Formula	Space group	Method	Energy of mixing ΔE_mix (reference states: KInGe₂O₆ and KInSi₂O₆, both in space group C2/c) [meV atom⁻¹]
K₂In₂Si₃GeO₁₂	No. 1	HSE06	2.711